DFT results

Within r2SCAN meta-GGA, Y$_{2}$NiPt$_{3}$Al$_{4}$ in P$\bar{4}$m2 is found to have a partial DOS of Y 4d states at E$_{F}$ per eV and Y atom of 0.96, a partial DOS of Ni 3d states at E$_{F}$ per eV and Ni atom of 0.48, a partial DOS of Pt 5d states at E$_{F}$ per eV and Pt atom of 0.28 and a partial DOS of Al 3p states at E$_{F}$ per eV and Al atom of 0.61.

Within r2SCAN meta-GGA, ordered ScAs$_{0.25}$P$_{0.75}$ in Cmmm is found to have a partial DOS of Sc 3d states at E$_{F}$ per eV and Sc atom of 0.12, a partial DOS of As 4s states at E$_{F}$ per eV and As atom of 0.00, a partial DOS of As 4p states at E$_{F}$ per eV and As atom of 0.090 and a partial DOS of P 3p states at E$_{F}$ per eV and P atom of 0.077.